First-principles data

* Al3CuRu2 (space group P3m1), using the Ag2CuAl3 cell parameters: r2SCAN mean density of states in a window of roughly ±0.2 eV centred on EF 0.615 states/eV per atom, intraband plasma frequency ωp (isotropic average) 3.196 eV, unscreened plasma energy in the basal plane 3.819 eV, Drude plasma energy ħω_p along the c axis 1.218 eV, product of resistivity and electron mean free path, averaged over directions 17.39 10⁻¹⁶ Ω m², basal-plane ρλ 12.46 10⁻¹⁶ Ω m²
* Au8TaW (space group Cmmm): HSE03 mean density of states in a window of roughly ±0.2 eV centred on EF 0.366 states/eV per atom
* Al5As2N2Sb (space group R3m): HLE17 (remark: doubtful) mean density of states in a window of roughly ±0.2 eV centred on EF 0.056 states/eV per atom
* TiCu3 (space group I4/mmm), on the lattice of TiAl3: r2SCAN mean density of states in a window of roughly ±0.2 eV centred on EF 0.741 states/eV per atom, avg. Fermi velocity vF 2.867 10⁵ m/s, spin polarization ratio near the Fermi energy 38.72 %, largest atomic spin magnetic moment 0.717 μB